According to HISS+SOC, Hf4NbMoC2N4 (P1) has a N(E) within ~0.4 eV of EF of 0.279 states/eV per atom.

According to TASK, a (010) slab of titanium vanadium oxide TiVO4 (P21/m) (d_slab = 3.7 Å) has a magnetic moment of 0.17 μ_B/atom.

According to rev-vdW-DF2, ordered In0.5Al0.5S (C2/m) (remark: doubtful: it includes the strain energy of another functional's geometry) has a formation energy from the elements of -0.91 eV per atom.

According to DFT (PBEsol), the palladium nickel silicide Pd3NiSi4 (Pm) has a N(E) within ~0.4 eV of EF of 0.289 states/eV per atom.